Simulation summary

intermetallic VAgAl2 [P4/mmm] by vdW-DF-C09 (remark: doubtful: it includes the strain energy of another functional's geometry) → ΔHf -0.13 eV per atom